DFT results

Task: estimate the r²SCAN result for RbAlSn2Ge3 [P42/mmc].
Answer: net spin moment 0.00 Bohr magnetons per atom